DFT results

We ran DFT-r2SCAN on CoNi2Cu5 (Pm) and found that its lattice constant a is 4.340 Å, its cell length b is 2.487 Å and its c-axis lattice parameter is 8.361 Å. When neutral v$_\text{In}$ (next to 2 As and 2 S) in AgIn$_3$As$_2$S$_2$ (P-4m2, No. 115) (32-atom host supercell, chemical potentials taken from the elemental phases) is calculated with r²SCAN+D3(BJ) (remark: doubtful: it includes the strain energy of another functional's geometry), the formation energy E$_f$ is 4.13 eV. When neutral v$_\text{U}$ in UCo$_2$Si$_2$ (Fmmm, No. 69) (30-atom host supercell, chemical potentials taken from the elemental phases) is calculated with DFT-r2SCAN (remark: doubtful), the formation energy E$_f$ is 4.71 eV. When a thin (100)-oriented layer of ScAlGe (slab thickness of about 8 Å, surface indexed in the ordered cell) is calculated with DFT-r2SCAN, the D(E) averaged from about 0.2 eV below to about 0.2 eV above E$_F$ is 0.444 states/eV per atom. We ran DFT-PBEsol on the (110) surface of Ta2Se3 (P21/m) (8.9 Å film) and found that its work function is 3.65 eV. We ran vdW-DF3-opt1 on the ZnHfN$_2$(11-20) surface (R-3m, No. 166) (thickness t = 9.9 Å) and found that its conduction band minimum below the vacuum level is 3.02 eV. When Te substituting for Bi (site 1 of 2) in NaScBi2O6 (R3) (1 in 8) is calculated with DFT-HSE06 (remark: doubtful: it includes the strain energy of another functional's geometry), the energy of substitution is -0.53 eV. We ran DFT-PBEsol on Pd$_6$BC (P312, No. 149) and found that its longitudinal acoustic velocity (polycrystalline average) is 5.179 km s⁻¹, its shear sound speed (polycrystalline) is 2.347 km s⁻¹ and its Debye temperature (elastic) is 336.2 K. We ran N12-SX on the CaAg$_2$S$_2$(10-11) surface (P-3m1, No. 164) (thickness t = 9.5 Å) and found that its conduction band minimum below the vacuum level is 2.93 eV. We ran vdW-DF-cx on neutral v$_\text{Ge}$ (6-fold site) in Ni$_6$HfGe$_4$ (P-6m2, No. 187) (33-atom host supercell, chemical potentials taken from the elemental phases) (remark: doubtful: it includes the strain energy of another functional's geometry) and found that its formation energy E$_f$ is 2.16 eV. We ran SevenNet-0 (machine-learned potential) on BaTiV2O8 (P-3m1) and found that its G$_H$ is 22.71 GPa, its E$_{Hill}$ is 60.62 GPa, its C$_{11}$ is 116.6 GPa, its C$_{12}$ is 67.44 GPa, its C$_{13}$ is 32.60 GPa and its C$_{33}$ is 77.87 GPa. When a freestanding sheet of NiNb$_2$S$_4$Se$_2$ (C2/m, No. 12) (2 layers thick) is calculated with DFT-PBEsol, the work function is 5.40 eV.